Computed values

## β-NiAs2 (001) surface, t_film = 3.6 Å
r2SCAN results
surface energy per unit area: 0.98 J/m²

## Ga2AsBi (R3m), (11-20) surface, 8.5 Å film
PBEsol results
surface energy per unit area: 0.43 J/m²